We ran r2SCAN+rVV10 on Ru2VO7 (space group P2/c) and found that its formation enthalpy is -1.6 eV per atom.
We ran DFT (r2SCAN) on Sc3Co4Pd2In3 (space group P-3m1) and found that its formation enthalpy is -0.5 eV per atom.
When Ta2RuAu (space group P4/mmm) is calculated with DFT (r2SCAN), the formation enthalpy is -0.2 eV per atom.
When Sb2SiTe5 (space group R-3m) is calculated with r2SCAN+rVV10, the formation enthalpy is 0.0 eV per atom.